First-principles data

We ran HSE06 on C in place of Si close to the boundary between the SiO2 film and the 4H-SiC(1-100) substrate (2.0 Å into the 4H-SiC from interface 1, at a site bonded to 4 C) (remark: one site in one model; this method missed its lab check) and found that its C-13 isotropic hyperfine constant (A_iso) on the maximum-spin atom, charge state +1 is 156.5 MHz.